| formula | symmetry | theory | difference between the minimum direct gap and the fundamental gap (HSE06+SOC) [eV] |
|---|---|---|---|
| Ba4Ac2GeTe5 | P-3m1 | HSE06 with spin-orbit coupling | 0.00 |
| Li2CuN | P-3m1, no. 164 | HSE06 with spin-orbit coupling | 0.55 |